crystal  theory  remark  segregation energy relative to the most stable site in bulk Ir (negative = favourable) [eV]
S GB diffusion in fcc Ir (along the Σ3(112)[11̄0] STGB)  PBEsol  the same calculation in r2SCAN missed its lab check  -1.12